DFT results

Task: estimate the r2SCAN+rVV10 result for the 121Sb Mössbauer spectrum of Ba2GaSbAs (P21/m).
Answer: Sb isomer shift δ (vs. InSb) 0.17 mm/s, Sb Mössbauer quadrupole coupling constant e²qQ 8.53 mm/s, electric field gradient (EFG) Vzz at antimony nuclei -19.5 ×10²¹ V/m² and ηQ(Sb) 0.95

Task: estimate the r2SCAN result for the 121Sb Mössbauer spectrum of FeZnSb2 (P-3m1).
Answer: Sb isomer shift δ (vs. InSb) -0.86 mm/s, Sb Mössbauer quadrupole coupling constant e²qQ -2.40 mm/s, electric field gradient (EFG) Vzz at antimony nuclei 5.48 ×10²¹ V/m² and ηQ(Sb) 0.07

Q: What does r2SCAN give for the 121Sb Mössbauer spectrum of La2SbO2 (I4/mmm)?
A: The Sb isomer shift δ (vs. InSb) is -0.39 mm/s, the Sb Mössbauer quadrupole coupling constant e²qQ is 15.77 mm/s, the electric field gradient (EFG) Vzz at antimony nuclei is -36.0 ×10²¹ V/m² and the ηQ(Sb) is 0.00.

Task: estimate the r2SCAN result for the 121Sb Mössbauer spectrum of LaSbO2Se (Cmcm).
Answer: Sb isomer shift δ (vs. InSb) -4.56 mm/s, Sb Mössbauer quadrupole coupling constant e²qQ 10.31 mm/s, electric field gradient (EFG) Vzz at antimony nuclei -23.5 ×10²¹ V/m² and ηQ(Sb) 0.11